Calculations on CoNiSi2 (cobalt nickel silicide) (Pmc2_1, No. 26) with DFT-PBEsol yield a N(E) within ~0.2 eV of EF of 0.337 states/eV per atom.
Calculations on N_Se (site 3 of 3) in a sheet of In8Te2Se3S3 (1/6 substitution) with HSEsol (remark: doubtful) yield an E_vac − E_VBM of 5.9 eV.
Calculations on Sr2Ir4SnSb3 (strontium iridium tin antimonide) (P-4m2, No. 115) with rev-vdW-DF2 yield a N(E) within ~0.4 eV of EF of 0.573 states/eV per atom.
Calculations on Ga_Al in Ru3Al2B2 (ruthenium aluminum boride) (Cmmm, No. 65) (1/10 substitution) with DFT (r2SCAN) yield a N(E) within ~0.4 eV of EF of 0.390 states/eV per atom.